Computed values

r²SCAN + one-dimensional multiphonon theory with HSE06 coupling run on baddeleyite-type HfO₂, Ru interstitial defect (Ruᵢ), net spin 1 μB at charge -1 and 0 μB at charge -2 (remark: one charge is never the lowest (negative U); such values missed their lab check badly, and real capture can be far faster) finished: electron trapping cross-section at room temperature, direct multiphonon mechanism, trap charge -1 before capture = 3.5e-18 cm²
r²SCAN + one-dimensional multiphonon theory with HSE06 coupling run on β-Si3N4 (P63/m), P on N's site, on the N site with 3 Si neighbours at a mean 1.74 Å, net spin 0 μB at charge 0 and 1 μB at charge -1 (remark: one charge is never the lowest (negative U); other routes probably dominate; such values missed their lab check badly, and real capture can be far faster) finished: σ_p (direct multiphonon, 300 K, q = -1) = 1.2e-23 cm²
HSE06 + one-dimensional multiphonon theory run on 4H-SiC, Rh substitutional on Si (RhSi), on the hexagonal site of Si, net spin 0 μB at charge +1 and 1 μB at charge 0 (remark: from an extrapolated curve; other routes probably dominate; such values missed their lab check badly, and real capture can be far faster) finished: electron trapping cross-section at room temperature, direct multiphonon mechanism, trap charge +1 before capture = 5.7e-20 cm², electron trapping cross-section at 150 K, direct multiphonon mechanism, trap charge +1 before capture = 5.8e-20 cm², electron trapping cross-section at 450 K, direct multiphonon mechanism, trap charge +1 before capture = 1.1e-19 cm², C_n (300 K, direct multiphonon capture, defect charge q = +1 before capture) = 1.1e-12 cm³/s, activation energy of the electron capture cross-section near 300 K, charge state +1 = 0.02 eV
HISS + one-dimensional multiphonon theory with HSE06 coupling run on Si, B interstitial defect (Bᵢ), net spin 1 μB at charge 0 and 0 μB at charge -1 (remark: one charge is never the lowest (negative U); from an extrapolated curve; other routes probably dominate; such values missed their lab check badly, and real capture can be far faster) finished: σ_p (direct multiphonon, 300 K, q = -1) = 9.9e-22 cm²
DD-r²SCAN + one-dimensional multiphonon theory with HSE06 coupling run on α-quartz SiO2 (P3221), Mg on Si's site, net spin 0 μB at charge 0 and 1 μB at charge -1 (remark: it has rearranged away from the named sites; a lower electronic state was found; one vibration describes it poorly; near or past the s-wave limit, so it only shows fast capture; such values missed their lab check badly, and real capture can be far faster) finished: σ_p (direct multiphonon, 300 K, q = -1) = 3.6e-11 cm²
r²SCAN + one-dimensional multiphonon theory with HSE06 coupling run on zinc-blende Si₀.₅Ge₀.₅, S substitutional on Si (SSi), an ordered alloy, net spin 0 μB at charge +2 and 1 μB at charge +1 (remark: other routes probably dominate; such values missed their lab check badly, and real capture can be far faster) finished: σ_p (direct multiphonon, 300 K, q = +1) = 6.4e-22 cm²
DD-r²SCAN + one-dimensional multiphonon theory with HSE06 coupling run on wurtzite GaN (P63mc), Re on Ga's site, net spin 1 μB at charge +3 and 2 μB at charge +2 (remark: other routes probably dominate; the repulsion is overstated; such values missed their lab check badly, and real capture can be far faster) finished: σ_p (direct multiphonon, 300 K, q = +2) = 2.2e-22 cm²
DD-r²SCAN + one-dimensional multiphonon theory with HSE06 coupling run on monoclinic ZnGaInO₄ (P2/m, No. 10), Cr substitutional on Ga (CrGa), with its cations ordered, net spin 1 μB at charge +2 and 2 μB at charge +1 (remark: other routes probably dominate; such values missed their lab check badly, and real capture can be far faster) finished: σ_p (direct multiphonon, 300 K, q = +1) = 2.3e-21 cm²
HSE06 + one-dimensional multiphonon theory run on monoclinic ZrO2 (P21/c), Ge on Zr's site, net spin 0 μB at charge 0 and 1 μB at charge -1 (remark: one charge is never the lowest (negative U); from an extrapolated curve; near or past the s-wave limit, so it only shows fast capture; such values missed their lab check badly, and real capture can be far faster) finished: electron trapping cross-section at room temperature, direct multiphonon mechanism, trap charge 0 before capture = 1.1e-14 cm², electron trapping cross-section at 150 K, direct multiphonon mechanism, trap charge 0 before capture = 1.2e-14 cm², electron trapping cross-section at 450 K, direct multiphonon mechanism, trap charge 0 before capture = 1e-14 cm², C_n (300 K, direct multiphonon capture, defect charge q = 0 before capture) = 7.1e-08 cm³/s, activation energy of the electron capture cross-section near 300 K, charge state 0 = 0.00 eV